Computed values

Q: What does DFT (r2SCAN) give for MoFe3GaAl (P4/nmm)?
A: The density is 7.73 g/cm³, the energy above competing phases is 130 meV/atom, the cohesive energy is 4.41 eV/atom and the states at Fermi level is 0.61 per eV per atom.

Q: What does DFT (r2SCAN) give for sodium orthogermanate (P-1)?
A: The density is 3.14 g/cm³, the energy above competing phases is -123 meV/atom and the cohesive energy is 4.05 eV/atom.

Task: estimate the DFT (r2SCAN) result for NaNH2 (P4222).
Answer: density 1.31 g/cm³, energy above competing phases 6 meV/atom and cohesive energy 3.04 eV/atom
Experimentally, NaNH2 (orthorhombic, Fddd) has a density of 1.39 g/cm³.

Task: estimate the r2SCAN+U result for MoMn2NiO6 (R3).
Answer: density 5.44 g/cm³ and energy above competing phases 60 meV/atom

Q: What does DFT (LDA) give for HfSeS (P3m1)?
A: The density is 7.28 g/cm³.

Q: What does DFT (r2SCAN) give for RuPaSbAs (P4/nmm)?
A: The density is 10.61 g/cm³, the cohesive energy is 5.26 eV/atom and the states at Fermi level is 0.56 per eV per atom.

Task: estimate the r2SCAN+rVV10 result for CoYCsSe3 (Cmcm).
Answer: density 4.90 g/cm³, energy above competing phases -10 meV/atom and cohesive energy 4.51 eV/atom

Q: What does r2SCAN+rVV10 give for NbXeIBr4 (P-1) (non-spin-polarized)?
A: The density is 4.38 g/cm³ and the cohesive energy is 2.81 eV/atom.

Q: What does DFT (r2SCAN) give for RuTc(PO4)3 (R-3)?
A: The density is 3.62 g/cm³ and the cohesive energy is 5.28 eV/atom.

Q: What does DFT (LDA) give for zirconium monochloride (R-3m)?
A: The density is 4.93 g/cm³ and the states at Fermi level is 0.32 per eV per atom.

Q: What does DFT (PBE) give for TcCeSi2 (Cmcm)?
A: The density is 6.57 g/cm³, the energy above competing phases is 60 meV/atom, the cohesive energy is 5.74 eV/atom and the states at Fermi level is 1.51 per eV per atom.

Q: What does DFT (r2SCAN) give for Tl2Gd5LiN2 (P4/mmm)?
A: The density is 9.28 g/cm³, the cohesive energy is 4.52 eV/atom and the states at Fermi level is 0.172 per eV per atom.